- orthorhombic AuRh6Sc5 (space group Immm, orthorhombic): DFT-r2SCAN permittivity at 633 nm (ε1) -2.3, permittivity at 633 nm (ε2) 14
- orthorhombic Pb2LiBr6 (space group Pnnm, orthorhombic): r²SCAN+rVV10 permittivity at 633 nm (ε1) 3.9, permittivity at 633 nm (ε2) 1.6
- Zr6IrGa2 (space group P-62m): DFT-r2SCAN permittivity at 633 nm (ε1) 2.0, permittivity at 633 nm (ε2) 20
- CaRhZnGe2 (space group I-4m2): DFT-r2SCAN permittivity at 633 nm (ε1) 2.4, permittivity at 633 nm (ε2) 8.3
- YAu2Al3 (space group C2/m): DFT-r2SCAN permittivity at 633 nm (ε1) -0.21, permittivity at 633 nm (ε2) 18
- MgAg2Au8 (space group C2/m): DFT-r2SCAN permittivity at 633 nm (ε1) -16, permittivity at 633 nm (ε2) 4.3
- tetragonal Ga3MgBa2Ge4 (space group P-4m2, tetragonal): DFT-r2SCAN permittivity at 633 nm (ε1) 9.3, permittivity at 633 nm (ε2) 20
- tetragonal ordered Hf0.5Ti0.5Zn (space group P4/mmm, tetragonal): DFT-r2SCAN permittivity at 633 nm (ε1) -1.1, permittivity at 633 nm (ε2) 18